With r2SCAN, we obtain for ZrZnGa<sub>2</sub>(212) surface (P4/mmm) a surface energy of 1.48 J/m².

With r2SCAN, we obtain for Cu<sub>2</sub>CdSiTeS<sub>3</sub>(110) surface (Cm) a surface energy of 0.45 J/m².

With r2SCAN+rVV10, we obtain for the (001) surface plane of KV<sub>2</sub>Mo<sub>2</sub>O<sub>8</sub>(AsO<sub>4</sub>) (P2<sub>1</sub>2<sub>1</sub>2<sub>1</sub>) a surface energy of 0.49 J/m².

Calculations on the (31-40) surface of Cu2SiO3 (P6/mmm) with r2SCAN (remark: may be polar) yield a surface energy of 0.44 J/m².

Calculations on a (0 0 1)-oriented TaCuTl2Te4 surface (No. 15) with r2SCAN+rVV10 yield a surface energy of 0.20 J/m².

Calculations on Sc<sub>8</sub>Ag<sub>4</sub>Ga<sub>3</sub>Sn(101) surface (P4/mmm) with r2SCAN yield a surface energy of 1.23 J/m².

Calculations on MgZnSe<sub>2</sub>(320) surface (Pna2<sub>1</sub>) with r2SCAN+rVV10 yield a surface energy of 0.55 J/m².

With PBEsol, we obtain for HfTl(001) surface (Cmcm) a surface energy of 1.00 J/m².

Calculations on CsTh<sub>2</sub>P<sub>3</sub>(0001) surface (P-3m1) with r2SCAN (remark: may be polar) yield a surface energy of 0.85 J/m².

Calculations on Ag<sub>3</sub>TaO<sub>4</sub>(110) surface (I-43m) with r2SCAN (remark: perhaps lowered by a distortion) yield a surface energy of 0.62 J/m².

With r2SCAN, we obtain for YTh<sub>2</sub>N<sub>2</sub>(01-11) surface (P-3m1) a surface energy of 1.07 J/m².

Calculations on Mg<sub>3</sub>Sc<sub>2</sub>GeS<sub>4</sub>(40-1) surface (Cm) with r2SCAN yield a surface energy of 0.55 J/m².

With r2SCAN, we obtain for the (01-11) surface of Sr4ZrIr2O9 (P321) (remark: may be polar) a surface energy of 1.36 J/m².

Calculations on CuGa<sub>4</sub>As<sub>3</sub>S<sub>2</sub>(001) surface (I-4m2) with r2SCAN (remark: may be polar) yield a surface energy of 1.13 J/m².

With r2SCAN, we obtain for the (311) surface of Ta3Re3N (Fd-3m) a surface energy of 2.91 J/m².

With r2SCAN+rVV10, we obtain for TaSe(0001) surface (R-3m) a surface energy of 0.20 J/m².